Calculations on Pd₄BBi (C2/c) with r2SCAN meta-GGA yield a Drude plasma frequency of 4.29 eV, a root mean square (RMS) electron velocity on the Fermi surface of 6.07 ×10⁵ m/s, a resistivity–mean free path product (ρλ) of 17.2 ×10⁻¹⁶ Ω m², a min. plasma freq. of 3.71 eV, a plasma frequency along the direction where it is highest of 4.56 eV and a product of bulk resistivity and mean free path (ρ0λ) along the optimal axis of 15.4 ×10⁻¹⁶ Ω m². With r2SCAN meta-GGA, we obtain for AgCdCr4Se8 (F-43m) a Drude plasma frequency of 1.72 eV, a root mean square (RMS) electron velocity on the Fermi surface of 2.70 ×10⁵ m/s, a resistivity–mean free path product (ρλ) of 46.5 ×10⁻¹⁶ Ω m² and a transport spin polarization Pt of 51 %. Calculations on Sc4Mg3Hf (P4/mmm) with r2SCAN meta-GGA yield a Drude plasma frequency of 3.08 eV, a root mean square (RMS) electron velocity on the Fermi surface of 3.29 ×10⁵ m/s, a resistivity–mean free path product (ρλ) of 18.3 ×10⁻¹⁶ Ω m², a min. plasma freq. of 1.71 eV, a plasma frequency along the direction where it is highest of 3.57 eV and a product of bulk resistivity and mean free path (ρ0λ) along the optimal axis of 13.8 ×10⁻¹⁶ Ω m². Calculations on Ti₅Ir₃ (P4/mmm) with r2SCAN meta-GGA yield a Drude plasma frequency of 3.01 eV, a root mean square (RMS) electron velocity on the Fermi surface of 3.09 ×10⁵ m/s, a resistivity–mean free path product (ρλ) of 18.5 ×10⁻¹⁶ Ω m², a min. plasma freq. of 1.90 eV, a plasma frequency along the direction where it is highest of 3.43 eV and a product of bulk resistivity and mean free path (ρ0λ) along the optimal axis of 14.6 ×10⁻¹⁶ Ω m².